{"compound": "amorphous-phase InGaZnO₄", "system": "O atom (bonded to 2 In, 1 Ga and 1 Zn; 2.74 Å from the defect) at an O vacancy holding one H (charge -1; as H on metal; the missing O was bonded to 2 Ga and 1 Zn; nearest metals Ga at 1.9 Å, Zn at 2.1 Å, Ga at 2.7 Å, Ga at 3.1 Å and Zn at 3.4 Å)", "method": "r²SCAN", "remark": "such values missed their lab check; a learned potential made the glass; it may ionize in a larger cell; metals trap two of the electrons, and in HSE06 such forms are almost never as stable as charge +1", "¹⁷O quadrupole coupling C_Q (eQV_zz/h) [MHz]": -2.45, "asymmetry parameter of the nuclear quadrupole interaction": 0.76}